Calculated properties

compound  space group  theory  result
Zn3BeTe4  P-43m  r²SCAN+rVV10  lowest optical vibration at Γ 58 cm⁻¹; highest vibration at Γ, with the longitudinal shift 431 cm⁻¹; polar coupling factor 1/ε∞ − 1/ε0 0.0304
Ba<sub>2</sub>BiI  No. 166  r²SCAN+rVV10  lowest optical vibration at Γ 57 cm⁻¹; highest vibration at Γ, with the longitudinal shift 119 cm⁻¹